{"compound": "CaFeSi", "space_group": "P4/nmm", "method": "r2SCAN+rVV10", "mean atomic volume [Å³/atom]": 19}
{"compound": "rhombohedral H3B7O9", "space_group": "R3", "method": "PBE", "mean atomic volume [Å³/atom]": 26}
{"compound": "cubic Li3La3Sb4", "space_group": "I-43d", "method": "r2SCAN", "mean atomic volume [Å³/atom]": 26}
{"compound": "rhombohedral Mg7Si3Te", "space_group": "R3m", "method": "r2SCAN", "mean atomic volume [Å³/atom]": 24}
{"compound": "cryolite-type sodium yttrium bromide", "method": "PBE", "mean atomic volume [Å³/atom]": 31}
{"compound": "hexagonal BaZnSiO4 (barium zinc orthosilicate)", "space_group": "P6_3", "method": "r2SCANh", "mean atomic volume [Å³/atom]": 15}
{"compound": "TiTc3Ir3B3", "space_group": "P63mc", "method": "r2SCAN", "mean atomic volume [Å³/atom]": 12}
{"compound": "CaPdGa2", "space_group": "Cmcm", "method": "r2SCAN", "mean atomic volume [Å³/atom]": 19}
{"compound": "monoclinic Rb2ZnGeTe4", "space_group": "C2", "method": "r2SCAN", "mean atomic volume [Å³/atom]": 39}
{"compound": "hexagonal RbSb4O6I", "space_group": "P6/mmm", "method": "HSE06", "mean atomic volume [Å³/atom]": 24}
{"compound": "monoclinic SbTe4SI3", "space_group": "P2_1/m", "method": "r2SCAN+D4", "mean atomic volume [Å³/atom]": 36}
{"compound": "cubic Pa3Ge", "space_group": "Pm-3m", "method": "r2SCAN", "mean atomic volume [Å³/atom]": 22}